Calculated properties

Task: estimate the ωB97M-V//PBE0-D3(BJ) result for the gas-phase reaction Co(CO)2(NO)(py) → Co(CO)(NO)(py) + CO (py: pyridine) (remark: this method missed its lab check; the functionals disagree widely; spin-contaminated).
Answer: bond dissociation enthalpy at 298 K 99.3 kJ/mol, Gibbs energy of reaction at 298 K and 1 bar 52 kJ/mol, Gibbs energy of reaction at 500 K and 1 bar 19 kJ/mol and Gibbs energy of reaction at 700 K and 1 bar -14 kJ/mol

Q: What does r²SCAN ΔSCF give for substitutional Ti on the Si site adjacent to interstitial H in beta-Si₃N₄ (charge -1, atom: N with 2 Si at 1.65 to 1.69 Å and 1 Ti at 1.91 Å, 1.9 Å from the defect) (remark: such values missed their lab check)?
A: The core-level N 1s binding-energy shift (relative to the same site in the perfect crystal) is -1.81 eV, the core-level N 1s binding-energy shift (relative to the mean over N's sites in the perfect crystal) is -1.71 eV, the initial-state part of the N 1s shift (relative to the same site in the perfect crystal) is -1.46 eV and the final-state (screening) part of the N 1s shift (relative to the same site in the perfect crystal) is -0.35 eV.

Q: What does transition-state theory on ωB97M-V//r²SCAN+rVV10 give for the reaction [C4H10O3Si]H* + HfCp(NMe2)3 → [C4H10O3Si]Hf(C5H5)(NMe2)2* + HNMe2 (HfCp(NMe2)3 = (cyclopentadienyl)tris(dimethylamido)hafnium) at a full inhibitor layer of butyltrihydroxysilane (bound by Si(nBu)(OH)3 + OH* → SiC4H11O3* + H2O; 4.2 per nm²) on amorphous HfO₂ with 6.7×10¹⁴ OH/cm² (1.19 nm² surface unit cell, gas-phase pressure of 10 Pa) (remark: not checked against measurements; from a constrained structure, not a true saddle; one patch of a glass that a learned potential made; the reference layer relaxed to a lower form; with estimated vibrations)?
A: The Arrhenius activation energy of the reaction from the adsorbed state (250 °C) is 0.42 eV, the log10 of the rate constant of the reaction from the adsorbed state in s⁻¹ (250 °C) is 4.0 and the log10 of the reaction probability per collision (250 °C) is -6.9.

Q: What does DFT-HSE06 give for La–Ge co-doped polar o-phase Hf₀.₅Zr₀.₅O₂ (Pca2_1) with La on 6.25% and Ge on 3.12% of cation sites, compensated by vacancies on 1.56% of O sites (fully relaxed, single Zr₁₅Hf₁₄La₂GeO₆₃ SQS) (remark: not checked against measurements)?
A: The calculated band gap (counting any defect levels) is 5.0 eV.

Task: estimate the harmonic transition-state theory on r²SCAN+rVV10//rev-vdW-DF2 result for the surface reaction SiH₄_ads → SiH₃_ads + H_ads on Mo(110) with 10.7 × 10¹⁴ cm⁻² of preadsorbed F (in-plane cell area 1.12 nm²) (remark: the same calculation in rev-vdW-DF2 missed its lab check on clean surfaces' barriers; the layer has a lower arrangement that the search missed; the layer rearranges into a higher form than its reference, and a lower one may exist).
Answer: log10 of the reaction probability per collision from the gas (300 °C, if the layer doesn't block it) 0.0

Q: What does DFT-r2SCAN give for substitutional Ti on the Si site adjacent to the C self-interstitial in 4H-SiC (P6₃mc) (4H polytype, charge +2, Cs symmetry, local vibrational mode: the highest of 2, mainly a stretch of C-C)?
A: The share of the mode's kinetic energy (on a C 1.27 Å from the defect's C) is 0.53, the share of the mode's kinetic energy (on the defect's C) is 0.47 and the angle of the motion from the c axis (for the defect's C) is 60 degrees.

Q: What does PBEsol ΔSCF on r²SCAN+rVV10 geometries give for a surface O atom (bonded to 3 Ta; 2.8 Å below the surface's top heavy atom) of amorphous Ta2O5 with 4.7 OH per nm² (remark: its lab check passed, but had no case like this; one small patch, and a learned potential made the glass; the surface is metastable, as it has a lower form)?
A: The core-level O 1s binding energy (from the vacuum level, calibrated to one measured line) is 535.64 eV and the core-level O 1s binding-energy shift (relative to the substrate's own line) is 0.30 eV.

Q: What does rev-vdW-DF2 give for the reaction cyclo[C(CH2CH3)(O)CHCHCHCH]* + O* → cyclo[C(CH2CH3)(O)CCHCHCH]* + OH* on Ru(10-15) (remark: this method missed its lab check)?
A: The activation barrier from the separately adsorbed reactants is 1.53 eV.

Task: estimate the DFT-r2SCAN result for an In atom (bonded to 5 O; 3.41 Å from the defect) at interstitial H (charge -1; as a hydroxyl; nearest metals Ga at 2.5 Å, In at 2.6 Å, Zn at 2.8 Å, Zn at 2.9 Å and In at 3.1 Å) in InGaZnO₄ (amorphous) (remark: such values missed their lab check, which had only other elements; a learned potential made the glass; it may ionize in a larger cell; metals trap two of the electrons, and in HSE06 such forms are almost never as stable as charge +1; the sign means little, as η is near 1).
Answer: quadrupole coupling C_Q of ¹¹⁵In -163 MHz and field-gradient asymmetry η 0.90

Q: What does r²SCAN+rVV10 on r²SCAN geometries give for La interstitial in a-SiBCN with 8% H (electron chemical potential at midgap) (remark: not checked against measurements; the glass is a bond-switching model; the guest binds to a flaw of the glass in some cells)?
A: The most stable charge state is 1 e.

Q: What does DFT-r2SCAN give for substitutional Al on the Hf site adjacent to substitutional F on the O site in ordered Hf₀.₅Zr₀.₅O₂ (Pc) (alloy with ordered site occupancies, energetically preferred defect structure taken separately for each charge) (remark: not checked against measurements)?
A: The lowest principal value of the elastic dipole (positive if it expands the crystal) (charge -2, Fermi level at the valence band top) is 0.6 eV, the middle principal value of the elastic dipole (positive if it expands the crystal) (charge -2, Fermi level at the valence band top) is 4.8 eV and the highest principal value of the elastic dipole (positive if it expands the crystal) (charge -2, Fermi level at the valence band top) is 9.5 eV.

Q: What does DFT-r2SCAN give for substitutional Ir on the Zr site in m-ZrO₂ (charge -1, atom: O with 1 Ir at 2.02 Å and 2 Zr at 2.04 to 2.09 Å, 2.0 Å from the defect)?
A: The Bader charge of O (ground state) is -1.17 e and the change in the Bader charge of O (from the perfect crystal) is 0.13 e.

Task: estimate the DFT (LDA) result for zinc blende GaN co-doped with 16.7% Zn and 8.33% Ta on the cation sites (fully relaxed, single Ga₃₆Zn₈Ta₄N₄₈ SQS) (remark: the same calculation in HSE06 missed its lab check).
Answer: calculated band gap (counting any defect levels) 0.7 eV

Task: estimate the DFT-r2SCAN result for a Zn atom (bonded to 4 O; 3.80 Å from the defect) at interstitial H (charge -1; as H on metal; nearest metals Zn at 1.7 Å, In at 2.0 Å, Ga at 2.7 Å, In at 3.2 Å and In at 3.3 Å) in a-InGaZnO (In:Ga:Zn = 2:1:1) (remark: not checked against measurements; a learned potential made the glass; usually not the lowest form at this charge; without the cell's charged background, about 0.2 eV higher per unit of positive charge; with the core hole its sign may differ).
Answer: initial-state Zn 1s binding-energy shift (relative to its element's mean in the defect-free film) 0.15 eV and initial-state Zn 1s binding-energy shift (relative to the same atom without the defect) -0.04 eV

Q: What does a collision-limit estimate on CCSD(T)//PBE0-D3(BJ) give for the gas-phase reaction ReO3(NEt2) → ReO3 + NEt2 (remark: not checked against measurements)?
A: The log10 of an upper bound on the high-pressure rate constant in s⁻¹ (200 °C) is -19.9, the log10 of an upper bound on the high-pressure rate constant in s⁻¹ (300 °C) is -13.0 and the log10 of an upper bound on the high-pressure rate constant in s⁻¹ (400 °C) is -8.2.

Q: What does DFT-r2SCAN give for an In atom (neighbours O at 2.08, 2.12, 2.24, 2.26, 2.27 and 2.35 Å; nearest metal In at 2.89 Å; 5.55 Å from the defect) at an O vacancy holding one H (charge 0; as H on metal; the missing O was bonded to 2 In and 1 Zn; nearest metals In at 1.8 Å, Zn at 2.0 Å, In at 2.2 Å, In at 3.5 Å and Ga at 3.5 Å) in amorphous In-Ga-Zn oxide (In:Ga:Zn = 4:2:3) (remark: not checked against measurements; a learned potential made the glass; it may ionize in a larger cell; this method's Ga and In couplings were 30 to 70% too small in two measured radicals; the isotropic part lacks core polarization; this form is never the stable one in HSE06)?
A: The isotropic ¹¹⁵In hyperfine coupling is 68.4 MHz, the principal ¹¹⁵In hyperfine value (smallest in size) is 65.8 MHz, the principal ¹¹⁵In hyperfine value (middle in size) is 66.3 MHz and the principal ¹¹⁵In hyperfine value (largest in size) is 73.1 MHz.

Task: estimate the r²SCAN-D4//ωB97X-D3(BJ) result for the gas-phase dissociative ionization e⁻ + Ti(MeCp)Br3 → Ti(MeCp)Br2 + Br⁺ + 2 e⁻ (remark: not checked against measurements).
Answer: thermochemical threshold energy at 0 K 15.06 eV

Q: What does transition-state theory on ωB97M-V//r²SCAN+rVV10 give for the etch step (*O)3SiF + FNO(g) → (*O)2SiF2 + *ONO (FNO breaking the Si-O back bond) on hydroxylated α-cristobalite SiO₂(101) surface with a single-silanol density of 4.9 OH/nm² (surface area of 1.63 nm² per cell) (remark: r2SCAN+rVV10 missed its lab check on barriers; a lower path may exist)?
A: The log10 of the rate of crossing the barrier in s⁻¹ (from the gas at 1 Torr, per free site, 25 °C) is -7.3, the log10 of the rate of crossing the barrier in s⁻¹ (from the gas at 1 Torr, per free site, 250 °C) is -3.9, the log10 of the rate of crossing the barrier in s⁻¹ (from the gas at 1 Torr, per free site, 600 °C) is -1.9, the log10 of the rate constant of crossing the barrier in s⁻¹ (from the adsorbed state, 25 °C) is -3.5, the log10 of the rate constant of crossing the barrier in s⁻¹ (from the adsorbed state, 250 °C) is 2.8 and the log10 of the rate constant of crossing the barrier in s⁻¹ (from the adsorbed state, 600 °C) is 6.1.

Q: What does r²SCAN-D4//ωB97X-D3(BJ) give for the gas-phase abstraction pathway from SiH₂I₂ + SiH₃ to SiH₂I + SiH₃I (remark: the same calculation in ωB97M-V missed its lab check on activation energies)?
A: The activation enthalpy at 298 K (from separated reactants, doublet path) is 12.4 kJ/mol.

Task: estimate the r²SCAN+rVV10//rev-vdW-DF2 result for the reaction Ni(tmeda)Cl2* → Ni(CH3N(CH2)CH2CH2N(CH3)CH3)Cl2* + H* on Al/Ni-terminated NiAl(110) (tmeda: tetramethylethylenediamine) (remark: this method puts whole depositions too far uphill; may be bound too weakly, as this method favours another spin).
Answer: reaction energy (each species adsorbed separately) -0.09 eV

Q: What does DFT-r2SCAN give for an O atom (bonded to 2 Ga and 1 Zn; 3.92 Å from the defect) at an O vacancy (charge 0; the missing O was bonded to 3 Ga; nearest metals Ga at 1.4 Å, Ga at 1.6 Å, Ga at 2.3 Å, Ga at 3.4 Å and Zn at 3.4 Å) in amorphous Ga-Zn oxide (Ga:Zn = 2:1) (remark: not checked against measurements; a learned potential made the glass; with the core hole its sign may differ)?
A: The initial-state O 1s binding-energy shift (relative to its element's mean in the defect-free film) is 0.15 eV and the initial-state O 1s binding-energy shift (relative to the same atom without the defect) is 0.03 eV.

Q: What does ωB97M-V//ωB97X-D3(BJ) give for the gas-phase dissociative ionization e⁻ + InMe2(PH3) → InMe2⁺ + PH3 + 2 e⁻ (remark: not checked against measurements)?
A: The thermochemical threshold energy at 0 K is 6.02 eV.

Q: What does a collision-limit estimate on CCSD(T)//PBE0-D3(BJ) give for the gas-phase reaction Mo(NH2)4 → Mo(NH2)3 + NH2 (remark: not checked against measurements)?
A: The log10 of an upper bound on the high-pressure rate constant in s⁻¹ (200 °C) is -12.7, the log10 of an upper bound on the high-pressure rate constant in s⁻¹ (300 °C) is -7.0 and the log10 of an upper bound on the high-pressure rate constant in s⁻¹ (400 °C) is -3.0.

Q: What does r²SCAN with HSE06 band edges give for substitutional La on the In site in ordered In₀.₁₂₅Al₀.₈₇₅N (Cm) (ordered alloy, elemental reference states for all atomic chemical potentials) (remark: not checked against measurements)?
A: The formation energy with Fermi level in mid gap is 0.01 eV and the most stable charge with Fermi level in mid gap is 0.00 e.

Q: What does transition-state theory on HSE06-D3(BJ)//r²SCAN+rVV10 give for MoO2Cl2 adsorbed on a full inhibitor layer of pyrrole (bound by pyrrole + OH* → C4H4N* + H2O; 2.7 per nm²), less one molecule per cell, on amorphous Al2O3 with 7.2 OH per nm² (1.11 nm² cell) (remark: not checked against measurements; one patch of a glass that a learned potential made; the slab has a lower form; with estimated vibrations)?
A: The Arrhenius activation energy of molecular desorption (400 °C) is 1.07 eV, the log10 of the rate constant of molecular desorption in s⁻¹ (250 °C) is 6.9, the log10 of the rate constant of molecular desorption in s⁻¹ (400 °C) is 9.3 and the log10 of the rate constant of molecular desorption in s⁻¹ (550 °C) is 10.7.

Task: estimate the rev-vdW-DF2//r²SCAN+rVV10 result for the removal of one surface atom as H2O(g) on initially clean bixbyite In₂O₃(111) with 20.3 adsorbed H atoms per nm² (surface area of 1.78 nm² per cell) (remark: not checked against measurements; a rebuilt layer, which a real surface needn't reach; an upper bound; electrons probably enter the slab's conduction band, so it's sensitive to the cell and method).
Answer: removal energy (at the easiest site found, with any ligands taken from the surface) 0.71 eV

Q: What does DFT-r2SCAN give for InP (F4̄3m) (under [210] uniaxial tensile stress)?
A: The strain energy (at 15% tensile strain) is 125.5 meV/atom, the strain energy (at 17.5% tensile strain) is 164.6 meV/atom, the strain energy (at 20% tensile strain) is 206.2 meV/atom, the strain energy (at 22.5% tensile strain) is 249.1 meV/atom, the strain energy (at 25% tensile strain) is 292.0 meV/atom and the strain energy (at 26.2% tensile strain) is 312.8 meV/atom.

Q: What does r²SCAN + Boltzmann transport with a constant relaxation time give for InZr₂C MAX phase (structure optimized with r2SCAN) (remark: this method missed its lab check on Hall coefficients for a constant mean free path; the mean Hall coefficient's sign depends on the scattering that is assumed; so anisotropic that a polycrystal's value can lie far from the mean)?
A: The ordinary weak-field Hall coefficient at 295 K (negative if electron-like) (field along a) is -4.05 ×10⁻¹⁰ m³/C, the ordinary weak-field Hall coefficient at 295 K (negative if electron-like) (field along c) is 2.41 ×10⁻¹⁰ m³/C and the ordinary weak-field Hall coefficient at 295 K (negative if electron-like) (averaged over directions) is -1.90 ×10⁻¹⁰ m³/C.

Q: What does DFT-PBEsol give for polar orthorhombic (Pca21) HfO2 with Mg on 3.12% of the cation sites and compensating vacancies on 1.56% of the O sites ((111) film at +2% biaxial strain, one quasi-random Hf31MgO63 cell, uniform polarization reversal with the polar and spacer layers swapping roles) (remark: not checked against measurements)?
A: The energy of the reversed state relative to the start, with the dopants left in place is 12.2 meV per formula unit and the spontaneous polarization (half the charge switched along c) is 46.2 μC/cm².

Task: estimate the ωB97M-V/C-PCM//B3LYP-D4 result for Si-H scission by OH⁻ (aq., Si(GeH₃)₂F-H cluster for SiGe) (plus 3 explicit H2O, etchant conc. 1 M, proceeding associatively) (remark: this method missed its lab check).
Answer: Gibbs energy of the reactant complex relative to the separated reactants (25 °C) 36.7 kJ/mol, Gibbs energy of the intermediate relative to the separated reactants (adduct, 25 °C) -33.7 kJ/mol, Gibbs energy of the second transition state relative to the separated reactants (Si-H breaks and 2 H transfers, 25 °C) 24.3 kJ/mol and Gibbs energy of the product complex relative to the separated reactants (25 °C) -102.3 kJ/mol

Task: estimate the transition-state theory on optB88-vdW//r²SCAN+rVV10 (no better than guessing on published processes) result for the initial uptake of HfCl4 after the inhibitor tris(dimethylamino)(methyl)silane (100 Pa; a full layer wherever it stays) on bare Cu(111) versus amorphous SiO2 with 4.1 OH per nm² (precursor at 10 Pa) (remark: r2SCAN+rVV10 missed its lab check on sticking probabilities; first steps on ideal surfaces, not a film's selectivity; one patch of a glass that a learned potential made; the limits are for a further step that takes 1 s or no time; the slab has a lower form; this approach missed its lab check on selectivity; uptake on SiO2 may be too high).
Answer: lower limit of log10 of the uptake rate on Cu(111) over that on SiO2 (150 °C) -5.4, lower limit of log10 of the uptake rate on Cu(111) over that on SiO2 (250 °C) -6.8, lower limit of log10 of the uptake rate on Cu(111) over that on SiO2 (350 °C) -7.7, upper limit of log10 of the uptake rate on Cu(111) over that on SiO2 (150 °C) 2.6, upper limit of log10 of the uptake rate on Cu(111) over that on SiO2 (250 °C) 2.8 and upper limit of log10 of the uptake rate on Cu(111) over that on SiO2 (350 °C) 2.9

Task: estimate the HSE06 on r²SCAN+rVV10 geometries result for Li in place of Zn at the 180° domain wall on (21-30) in wurtzite ZnO (an IDB* with a kink every 2½ cells, whose step moves those kinks, charge -1, one defect per 89 Å² of wall) (remark: not checked against measurements; uncorrected for its images' field, which can attract the wall).
Answer: binding energy to the wall (positive if they attract) 0.062 eV and size of its energy difference between the two domains 0.000 eV